Computed values

| formula | space group | system | theory | remark | result |
|---|---|---|---|---|---|
| the reaction Al(CH3)2BrCl* → Al(CH3)2Br* + Cl* on Al-terminated D023-ZrAl3(110) | - | - | RPBE//rev-vdW-DF2 | this method puts whole depositions too far uphill | reaction energy at infinite separation of the adsorbed species -0.19 eV |
| monoclinic HfO2 | P21/c | Mg on Hf's site next to Ti on Hf's site, net spin 0 μB at charge -2 and 1 μB at charge -3 | r2SCAN meta-GGA | the pair isn't bound at some charges; the host also self-traps holes; such barriers missed their lab check, and real ones can be far lower | E_b (Marcus), hole capture, q = -3 2.50 eV |
| Ti interstitial in carbon-doped oxide (SiCOH) with CH3:Si = 2:3 | - | q = +1, mean over supercells | r2SCAN meta-GGA | the glass is a bond-switching model | Bader net charge q_B of Ti at the initial site of the migration path 1.80 e; M_tot at the migration IS 1 Bohr magnetons; Ti nearest-neighbor distance before migration 1.77 Å; E_strain of the glass (initial state of migration) 6.91 eV |
| initially bare monoclinic WO3 (001) surface at a HCl coverage of 1.8 nm⁻² | - | 1.08 nm² supercell | HSE06//r²SCAN+rVV10 | - | shift of the vacuum level from the unmodified surface, relative to the potential deep in the slab 0.04 eV |